{"compound": "spinel trisilicon tetranitride", "method": "DFT-PBEsol", "total-energy difference E − E_I-43d [meV/atom]": -5.73}